DFT results

With EAM (force field), we obtain for Fe2Co9Pd (P3m1) (+2% uniaxial strain along [0001], other dimensions held) an energy difference ΔE with respect to the unstrained lattice of 4.197 meV/atom and a tension-positive uniaxial stress of 5.657 GPa.